Computed values

compound & space group & system & theory & remark & result \\
\hline
W & Im-3m & dissolved Al & optB86b-vdW on r²SCAN geometries & the same calculation in r2SCAN missed its lab check on differences between solutes & activation energy for vacancy-mediated diffusion at equilibrium, referenced to the most stable site 5.02 eV \\
O-site N in amorphous In-Zn mixed oxide ([In]:[Zn] = 1:3) & - & at an O site with original bond lengths of 1.93, 2.02 and 2.03 Å (Zn–O) and 2.11 Å (In–O) & r2SCAN meta-GGA & a learned potential made the glass; not checked against measurements, and a related check on crystals missed; one site in one model & transition level ε(+1/-1) measured from the VBM 0.47 eV \\